DFT results

compound; symmetry; case; method; remark; result; measured
α-V2O5; Pmmn, orthorhombic; +0.5% biaxial strain in the (100) plane; PBE; -; electron effective mass m* 3.11 m0; -
HfTa4W2C7; R3m, rhombohedral; -0.75% biaxial strain in the (0001) plane; PBEsol; -; "near-Fermi-level density of states (DOS, window half-width ≈ 0.4 eV) 0.328 states/eV per atom; E(ε) − E(0) 2.288 meV atom⁻¹; average in-plane normal stress (+ tensile, − compressive) -4.463 GPa"; -
BiInSe3; -; sheet; HSE06+D4; -; calculated VBM–CBM gap 1.86 eV; -
WTiSe2Te2; P-6m2; -; LDA; -; near-Fermi-level density of states (DOS, window half-width ≈ 0.2 eV) 0.395 states/eV per atom; -
Bi5SbSeTe8; -; sheet, -1% biaxial strain in its plane; PBEsol; -; conduction band minimum below the vacuum level 4.38 eV; -
VSnSe4; P-3m1, trigonal; -; rev-vdW-DF2; -; "near-Fermi-level density of states (DOS, window half-width ≈ 0.2 eV) 0.445 states/eV per atom; spin polarization near the Fermi level 68.29 %; maximum local spin moment 1.288 μB"; -
half-Heusler LuNiBi; F-43m, cubic; -1% biaxial strain in the (001) plane; PBE; -; "E(ε) − E(0) 2.603 meV atom⁻¹; average in-plane normal stress (+ tensile, − compressive) -1.874 GPa"; -
InGaS2; -; sheet, on the lattice of InGaSe2; rSCAN; -; calculated smallest direct gap 1.741 eV; -
Ta4AlGeC2; P-6m2, hexagonal; -; PET-OMat-S (machine-learned potential); -; V/N 14.4 Å3/atom; -
GeBi2Sb2Te7; P3m1, trigonal; -; LAK; -; directionally averaged hole effective mass (harmonic mean) 0.047 m0; -
Re2SSe2Te; P-3m1; -; PBE+D3(BJ); -; calculated VBM–CBM gap 0.00 eV; -
WGeSi; Cmcm; -1% biaxial strain in the (010) plane; PET-OMAD-S (machine-learned potential); -; "E(ε) − E(0) 3.939 meV atom⁻¹; average in-plane normal stress (+ tensile, − compressive) -4.568 GPa"; -
Hf2SSe3; P3m1, trigonal; -; LDA; doubtful: it includes the strain energy of another functional's geometry; energy per atom referenced to the P-3m1-ordered phase with 25% unlike pairs -0.099 meV atom⁻¹; -
Mn3Rh3Sn2; P4mm; -; PET-OMat-S (machine-learned potential); -; C44 80.47 GPa; -
Pb2HfSnO6; P4/m, tetragonal; -0.75% biaxial strain in the (001) plane; PBEsol; -; (001) out-of-plane strain 0.553 %; -
Zn3SeTe2; I-4m2, tetragonal; +1.2% uniaxial strain along [001]; PBE0@PBE; -; calculated smallest direct gap 2.647 eV; -
t-HfO2; -; -2% uniaxial strain along [001]; TASK; -; calculated VBM–CBM gap 5.75 eV; unstrained HfO2 (phase not stated): band gap = 5.5 eV (bulk)
CaMoS2Cl; I-4m2, tetragonal; -; PBE; doubtful: it includes the strain energy of another functional's geometry; E_f -1.15 eV per atom; -
MnTi2SnO6; R3; -; LDA; -; calculated VBM–CBM gap 1.15 eV; -
ZnAl2ZrN4; Pm; at 6 GPa; MACE-MPA-0 (machine-learned potential); -; V/N 11.9 Å3/atom; -
Ba2Sr2Sn3Si5; Cm; -; r2SCAN; -; V/N 28.5 Å3/atom; -
fluorite PbF2; -; at 2.5 GPa; LDA; -; electron effective mass m* 0.67 m0; -
Li4PtPdF12; R-3m; -; PBE0@PBE; -; calculated smallest direct gap 4.545 eV; -
Ga3PAs2; Imm2; -2.25% uniaxial strain along [001], other dimensions held; PBE; -; "E(ε) − E(0) 3.932 meV atom⁻¹; σ (uniaxial, tension positive) -2.489 GPa"; -
BN; -; 2D form, -0.75% biaxial strain in its plane; LDA; -; calculated VBM–CBM gap 4.57 eV; -
CuCoS2; R-3m, rhombohedral; -; PBEsol; doubtful: the gap is so narrow that the bands may be inverted; electron effective mass m* 0.42 m0; -
Ba3SrZr2O8; Amm2, orthorhombic; -1.5% uniaxial strain along [001]; PBE; -; "E(ε) − E(0) 1.951 meV atom⁻¹; σ (uniaxial, tension positive) -2.464 GPa"; -
anti-Ruddlesden-Popper Sr4Sb2O; -; -; PBEsol; -; electron effective mass m* 0.22 m0; -
In4GaPSb4; Cm, monoclinic; -; PET-MAD-S 1.6+D3(BJ) (machine-learned potential); -; V/N 31.2 Å3/atom; -
K3VBi2O9; P4/mmm, tetragonal; -; PBEsol; -; E_f -1.47 eV per atom; -
TiMoCSi; R3m, rhombohedral; +1.2% shear strain between [11-20] and [1-100]; PBEsol; -; "near-Fermi-level density of states (DOS, window half-width ≈ 0.2 eV) 0.778 states/eV per atom; mean magnitude of the group velocity on the Fermi surface 3.560 10⁵ m/s; E(ε) − E(0) 0.389 meV atom⁻¹; τ 0.824 GPa"; -
Ta2GeTe; Imm2; +3% biaxial strain in the (010) plane; PBEsol; -; "maximum first-shell bond length around germanium 2.662 Å; (010) out-of-plane strain -2.832 %"; -